Computed values

Formula  Symmetry  Case  Method  Result
La2Au4ZnSn  P-3m1, trigonal  -  r²SCAN  DOS(EF) 0.72 per eV per atom
Na4Se3S  P3m1, trigonal  -  r²SCAN  Se 4p orbital occupancy per atom 4.8; mean energy of the filled selenium 4p states measured from the valence band edge -2.22 eV; S 3p orbital occupancy per atom 4.8; mean energy of the filled sulfur 3p states measured from the valence band edge -2.55 eV
MgPt9Sn2  P4/mmm, tetragonal  -  r²SCAN  N_5d(EF) of Pt in states/(eV·Pt atom) 0.69; N_5s(EF) of Sn in states/(eV·Sn atom) 0.041; N_5p(EF) of Sn in states/(eV·Sn atom) 0.089
Ti2Ta2In  I4/mmm, tetragonal  -  r²SCAN  DOS(EF) 0.91 per eV per atom
C12H8I4N2O2Ru  P-1  99Ru Mössbauer spectrum  r2SCAN+rVV10  ruthenium isomer shift referenced to metallic ruthenium -0.19 mm/s; Ru Mössbauer quadrupole coupling constant e²qQ 1.05 mm/s; electric field gradient Vzz at Ru 13.6 ×10²¹ V/m²; electric field gradient asymmetry η at the ruthenium nucleus 0.03
Mg3Pd2Hg3  P-62m, hexagonal  -  r²SCAN  unscreened Drude ħω_p 5.85 eV; lowest plasmon energy 7.24 eV; localized surface plasmon resonance quality factor −ε1/ε2 at 633 nm 1.5; absorptance averaged over the solar spectrum in the opaque limit 21 %; daylight transmittance of a 10 nm film 26 %; hyperbolic bandwidth 0.00 eV
Mg2CoTa2O8  C2/c, monoclinic  -  r2SCAN+U  me* 8.90 m_e
ScMnGa4  Pmma  -  r²SCAN  Ga 4p orbital occupancy per atom 2.2; DOS-weighted average of E − EF over occupied Ga 4p states -3.81 eV